beta-SiC, Ni_{Si} center, 3C polytype, charge +1, spin 1/2, about C3v symmetry, nucleus: C with 3 Si at 1.88 Å and 1 Ni at 1.93 Å, 1.93 Å from the atom with the most spin; r2SCAN on HSE06 geometries (remark: in a test radical the isotropic part was over 25% off the all-electron value); isotropic ¹³C hyperfine coupling constant: 65.7 MHz; anisotropic ¹³C HFC A_aniso (A∥ = A_iso + 2A_aniso): 26.9 MHz
MeOH adsorbed on GaN(0001), with three F for every four top Ga atoms, coverage 0.95 per nm², intact; RPBE-D3//r2SCAN+rVV10 (remark: not checked against measurements; the slab has an unscreened polarization field; a bond of the surface opens); adsorption energy (negative if bound): -1.69 eV